Ba3HfZr2O9 [P4/mmm]; SCAN; conduction-band effective mass 0.52 m_e
Cu4SbAs [P4mm], -2% uniaxial strain along [100]; DFT (PBEsol); c-axis lattice parameter 5.987 Å; D_calc 8.485 g/cm³; average distance from each atom to its closest neighbor 2.508 Å; shortest As nearest-neighbour distance 2.532 Å; distance from As to its farthest first-shell neighbor 2.717 Å; mean transverse strain ε_trans 0.622 %
BaAl2HfO6 [P4/mmm], at 10 GPa; DFT (PBE); calculated smallest direct gap 2.647 eV
Ag2MnInF7 [Imma]; DFT (r2SCAN); largest on-site spin moment 4.590 μ_B
LiFeS2O8 [C2/m], +1.5% biaxial strain in the (100) plane; SevenNet-l3i5 (machine-learned potential); volume per atom 12.5 Å^3/atom
Eu3FeO [Pm-3m], -3% biaxial strain in the (110) plane; DFT (PBE); D_calc 7.510 g/cm³; average distance from each atom to its closest neighbor 2.624 Å; shortest Eu nearest-neighbour distance 2.396 Å; distance from Eu to its farthest first-shell neighbor 2.470 Å; ε_⊥ (normal to the (110) plane) 2.891 %
CrNiSe2 [P-3m1], at 5 GPa; DFT (PBEsol); a-axis lattice constant 3.540 Å; c-axis lattice parameter 5.490 Å; D_calc 7.486 g/cm³; average distance from each atom to its closest neighbor 2.452 Å; shortest Cr nearest-neighbour distance 2.482 Å; distance from Cr to its farthest first-shell neighbor 2.745 Å
CoRhAl2 [P4/mmm]; DFT (PBE); polycrystalline longitudinal sound velocity 6.793 km s⁻¹; transverse elastic wave velocity in the polycrystal 3.881 km s⁻¹; θ_D^el 551.7 K
MgZn [Pm-3m], at 5 GPa; MACE-MPA-0 (machine-learned potential); volume per atom 16.3 Å^3/atom
Sc2AlN3 [P-3m1], +2.4% uniaxial strain along [0001]; hybrid DFT (HSE06); calculated smallest direct gap 2.966 eV
vacancy-ordered double perovskite cesium hexachlorostannate, +2.4% biaxial strain in the (001) plane, other dimensions held; DFT (PBEsol) (remark: doubtful); directional harmonic mean hole mass ⟨1/m_h*⟩⁻¹ 1.893 m_e
HfZrSi2Se8 [I-4m2]; PBE0; calculated smallest direct gap 2.471 eV
GaAlPSb [Pmm2]; PET-OMat-S+D3(BJ) (machine-learned potential); Voigt–Reuss–Hill shear modulus 36.24 GPa; E_Hill 91.61 GPa; ν_H 0.264; calculated Vickers hardness (empirical relation) 5.472 GPa; polycrystalline longitudinal sound velocity 5.151 km s⁻¹; transverse elastic wave velocity in the polycrystal 2.917 km s⁻¹
RuNiGaAl [P4mm], -3% biaxial strain in the (001) plane, other dimensions held; DFT (LDA); density of states within about 0.2 eV of the Fermi energy 0.332 states/eV per atom; average v_F 5.617 10⁵ m/s; strain energy per atom 36.18 meV per atom; average in-plane stress (σ_xx + σ_yy)/2 (tensile > 0) -16.52 GPa
RuNiSi4 [R-3m], at 4.5 GPa; PET-OMat-S (machine-learned potential); volume per atom 13.9 Å^3/atom
InGaO3 [R-3], -1.6% uniaxial strain along [1-100]; DFT (PBE); a-axis lattice constant 5.240 Å; c-axis lattice parameter 14.33 Å; D_calc 6.723 g/cm³; average distance from each atom to its closest neighbor 2.002 Å; shortest O nearest-neighbour distance 1.967 Å; distance from O to its farthest first-shell neighbor 2.310 Å
zinc-blende SiGe [F-43m]; HSE03; calculated bandgap 0.97 eV; vs lab value: Si0.5Ge0.5 (alloy, amorphous): optical gap = 1.45 eV (film, hydrogenated a-Si,Ge:H, about 50 at.% Ge, glow discharge, Tauc plot)
ZrCrN2 [P4/mmm]; DFT (r2SCAN); volume per atom 10.9 Å^3/atom
RuCoPtSi6 [Imm2], -1% biaxial strain in the (100) plane; DFT (PBE); volume per atom 14.6 Å^3/atom
CaMgCl4 [C2/m], C2/m order with 50% unlike pairs; hybrid DFT (HSE06); calculated bandgap 6.32 eV
fcc copper, +3% uniaxial strain along [111]; DFT (r2SCAN); D(E_F) 0.285 states/eV per atom; average v_F 11.50 10⁵ m/s; strain energy per atom 6.629 meV per atom; longitudinal stress in uniaxial tension (+) or compression (−) 6.030 GPa
Cd2ZnS3 [I-4m2], +3% uniaxial strain along [100], other dimensions held; Stillinger-Weber (force field); strain energy per atom 8.118 meV per atom; longitudinal stress in uniaxial tension (+) or compression (−) 3.683 GPa
HfTi3Si8 [Amm2]; DFT (r2SCAN); a-axis lattice constant 7.165 Å; unit-cell edge length b 3.565 Å; c-axis lattice parameter 13.83 Å; D_calc 5.141 g/cm³; average distance from each atom to its closest neighbor 2.499 Å; shortest Ti nearest-neighbour distance 2.582 Å
Pb2LaNbO6 [Pmm2]; PBE0@PBE; calculated smallest direct gap 3.772 eV